First-principles data

[r2SCAN meta-GGA] Hf₀.₅Zr₀.₅O₂:Er (Pca2₁, 6.25% cation-site substitution, 1.56% of O sites vacant for charge balance), (001) layer under equibiaxial strain of +2%, one Hf₁₅Zr₁₅Er₂O₆₃ special quasi-random cell, domain-wall-free switching with interchange of spacer and polar sublayers (remark: not checked against measurements): energy of the reversed state relative to the start, with the dopants left in place = 6.7 meV per formula unit, spontaneous polarization (half the charge switched along c) = 38.7 μC/cm²
[r2SCAN meta-GGA] ZrO₂:Ga (Pca2₁, 6.25% cation-site substitution, 1.56% of O sites vacant for charge balance), (001) layer under equibiaxial strain of -2%, one Zr₃₀Ga₂O₆₃ special quasi-random cell, domain-wall-free switching with interchange of spacer and polar sublayers (remark: not checked against measurements): energy of the reversed state relative to the start, with the dopants left in place = 28.3 meV per formula unit, spontaneous polarization (half the charge switched along c) = 48.0 μC/cm²
[DFT (PBEsol)] polar Pca2₁ HfO₂ with cation-site fractions of 3.12% Ca and 3.12% Mo, stress-free, one SQS (Hf₃₀CaMoO₆₄), homogeneous switching, polar layers become spacers and spacers become polar (remark: not checked against measurements): energy of the reversed state relative to the start, with the dopants left in place = 0.6 meV per formula unit, spontaneous polarization (half the charge switched along c) = 53.7 μC/cm²
[r²SCAN+rVV10] polar Pca2₁ ZrO₂ with cation-site fractions of 3.12% Mg and 3.12% Mo, stress-free, one SQS (Zr₃₀MgMoO₆₄), homogeneous switching, polar layers become spacers and spacers become polar (remark: not checked against measurements): energy of the reversed state relative to the start, with the dopants left in place = -1.6 meV per formula unit, spontaneous polarization (half the charge switched along c) = 52.4 μC/cm²